First-principles data

formula  space group  case  theory  result  expt.
tetragonal Sr₃Cr₂O₇  I4/mmm, #139  -  r²SCAN+U  elastic shear modulus 89 GPa; E-modulus 223 GPa  -
InI2  Pnna  -  HSEsol  calculated smallest direct gap 2.30 eV; calculated SOC-corrected band gap 2.25 eV; volumetric mass density 4.86 g/cm^3; decomposition energy ΔE_d (compound minus competing phases) -14 meV per atom  density = 4.71 g/cm³ (298 K)
monoclinic HgMoO₄ (mercury(II) molybdate)  C2/c, #15  -  r²SCAN  calculated band-gap energy 2.6 eV  -
tetragonal Sr₈Bi₅As  I4̄, #82  -  r²SCAN  magnetic moment per atom 0.0 μ_B/atom  -
trigonal TaNb₃Ga₂C₂  P3m1, #156  -  Meep, on r²SCAN  dense-line contrast of the mask 94.4 %; mask-induced best-focus difference between two pitches 5.5 nm  -
Ca2V2O7  P-1  -  r²SCAN, averaged at 300 K, over all directions  average effective mass of holes 8.08 mₑ  -
orthorhombic Sc₄O  Cmm2, #35  -  r²SCAN  elastic shear modulus 45 GPa; E-modulus 114 GPa  -
rhombohedral InSbTe₃  R3m, #160  start: HSE06, carriers: holes  G₀W₀@HSE06  hole mass m_h at the G_0W_0 level (min. over directions) 0.26 mₑ; G0W0 hole effective mass along the heaviest direction 0.30 mₑ; assured valence-band density of states effective mass in the G0W0 approximation 0.57 mₑ; G0W0 Fermi surface complexity factor for holes 3.0; assured hole complexity factor (G0W0) 3.0  -
rhombohedral Sc₄AsS₃  R3̄m, #166  -  r²SCAN  magnetic moment per atom 0.0 μ_B/atom  -
ScTaC  Pmmn  -  r²SCAN with the coupling to phonons  linear specific heat coefficient at the r2SCAN level 2.70 mJ/(mol K²)  -
triclinic PbCuAsO₄  P1̄, #2  -  r²SCAN+U  four-phonon contribution to the total scattering rate of heat-carrying phonons at room temperature (BTE, r2SCAN+U) 13.7 %  -
tetragonal Cu₂BeSnS₄  I4̄2m, #121  -  an optimally tuned hybrid (PBE-based)  tuned amount of Fock exchange in the short range 25.5 %; quadratic spread of the Wannier function used to tune the functional 0.78 Å²  -
orthorhombic Ta₃SiC  Cmcm, #63  -  the Boltzmann equation for a metal (r²SCAN, scaled by Ziman's formula, with PBEsol's spin-orbit correction)  phonon-limited resistivity at 77 K from the Ziman formula (r2SCAN, including any spin-orbit correction) 6.80 μΩ·cm  -
cubic La₃HfPd₁₂  Im3̄m, #229  -  r²SCAN  volumetric mass density 10.91 g/cm^3; decomposition energy ΔE_d (compound minus competing phases) 8 meV per atom; cohesive energy 5.04 eV per atom; N(E_F) 0.21 per eV per atom  -
Mn6FeRh  P4/mmm  (201) surface  r²SCAN  surface energy 1.8 J/m²  -
tetragonal Pd₄S (tetrapalladium sulfide)  P4̄2₁c, #114  -  revTPSS  volumetric mass density 10.51 g/cm^3; N(E_F) 0.49 per eV per atom  density = 10.27 g/cm³ (single crystal, 298 K)
orthorhombic YPt₂Si(100) surface  Pnma, #62  -  r²SCAN  surface energy 1.6 J/m²  -
La2MgZrO6  P21/c  -  r²SCAN+U  heat of formation -3.7 eV per atom  -
La3Mo2N6  I4/mmm  -  r²SCAN  calculated band-gap energy 0.0 eV  -
ZnSb2F8  P21/c  carriers: electrons  HSE  smallest vertical energy difference, up to 5 eV, between the electron band and the next band near the conduction band edge in HSE06 0.09 eV  -
Na2CaP4O12  P4/nbm  gap: HSE06, wavelength: 589, thickness: 500  an independent-particle absorption spectrum (r²SCAN, shifted to HSE06's gap)  calculated absorption onset relative to the band gap 0.49 eV; n(589 nm) 1.58; birefringence value (Δn) at λ = 589 nm 0.015  -
monoclinic SrLaMgTaO₆  Pc, #7  -  r²SCAN  volumetric mass density 6.90 g/cm^3; decomposition energy ΔE_d (compound minus competing phases) -10 meV per atom; cohesive energy 6.65 eV per atom  -
rhombohedral SrSn₃  R3̄m, #166  -  r²SCAN  minimum directional plasma frequency 3.26 eV; intraband plasma frequency maximised over crystal directions 3.51 eV; ω_p (E ∥ a) 3.26 eV; b-axis plasma energy ħω_p 3.26 eV; ω_p,c 3.51 eV; root-mean-square band velocity at E_F 5.69 10⁵ m/s  -
AgBi2Se3Cl  C2/m  -  r²SCAN+rVV10  bulk elastic modulus 37 GPa  -
monoclinic Y₂IrZn  P2₁/m, #11  -  r²SCAN  electron-phonon resistivity at 300 K 48 μΩ·cm  -
tetragonal AgCuHgGeS₄  I4̄, #82  -  HSE  calculated band-gap energy 1.1 eV  -
rhombohedral ZnSn(BO₃)₂  R3̄, #148  -  HSE  heat of formation -2.1 eV per atom  -
B2 TiAl  Pm-3m  -  r²SCAN  calculated band-gap energy 0.0 eV  TiAl (phase not stated): band gap = 0 eV (metallic, no gap)
orthorhombic TiSnO₄  Cmmm, #65  -  r²SCAN  heat of formation -2.6 eV per atom  -
tetragonal Ho₅CuS₄  I4/m, #87  -  r²SCAN  volumetric mass density 8.04 g/cm^3; decomposition energy ΔE_d (compound minus competing phases) 6 meV per atom; N(E_F) 0.26 per eV per atom  -
monoclinic CaLu₂Te₄  P2/m, #10  -  r²SCAN+rVV10  elastic shear modulus 26 GPa; E-modulus 64 GPa  -
Sc2SiTe  I41/amd  (001) surface  r²SCAN  electron work function 4.2 eV  -